Calculated properties

[r²SCAN+rVV10] hydroxylated α-quartz SiO2(10-10) with 7.6 vicinal silanols nm⁻², etch step (*O)3SiF + HCl(g) → (*O)2SiClF + *OH (HCl breaking the Si-O back bond), 1.31 nm² cell (remark: not checked against measurements): adsorption energy E_ads before reaction (negative = exothermic) = -0.53 eV, energy of the product state with respect to the non-interacting reactants = 0.18 eV
[DFT (r2SCAN)] IrAl3 (P63/mmc), Na3As-type structure, in shear on (11-20) along [1-100], other stresses relaxed: d(Ir–Al) of the most stretched bond at shear strain γ = 0% = 2.793 Å, d(Ir–Al) of the most stretched bond at shear strain γ = 1.4% = 2.819 Å, d(Ir–Al) of the most stretched bond at shear strain γ = 3.5% = 2.861 Å, d(Ir–Al) of the most stretched bond at shear strain γ = 7% = 2.951 Å, d(Ir–Al) of the most stretched bond at shear strain γ = 10.5% = 3.071 Å, d(Ir–Al) of the most stretched bond at shear strain γ = 14% = 3.181 Å